Calculated properties

ZnNi$_{6}$Ge (P4/mmm) by BEEF-vdW (remark: doubtful: it includes the strain energy of another functional's geometry) => excess enthalpy over a mechanical mixture of Pm$\bar{3}$m Ni$_{3}$Ge and Pm$\bar{3}$m Ni$_{3}$Zn 2.848 meV atom⁻¹